Calculated properties

- Cd2SSe (R3m), R3m order with 38% unlike pairs: DFT (PBE) mass per unit volume 4.996 g cm⁻³, average nearest-neighbor distance ⟨d_NN⟩ 2.603 angstrom, a 4.288 angstrom, unit-cell parameter c 84.12 angstrom